Calculations on Au4AgCuAl2 [R-3m] with MACE-MPA-0 (machine-learned potential) yield a volume of 16.4 Å³ per atom.

Calculations on Ti4NbCo5 [P4/mmm] (biaxially strained by -2.4% in the (100) plane) with PBEsol (remark: doubtful) yield a magnetic moment of 0.00 μB per atom.

Calculations on CuSnGeO5 [C2/c] with r2SCAN (remark: doubtful) yield a hole mass (harmonic mean over directions) of 2.711 m_e.

Calculations on CH4N2O [Pnma] with GW (G0W0 from HSE06) yield a calculated smallest direct gap of 8.371 eV.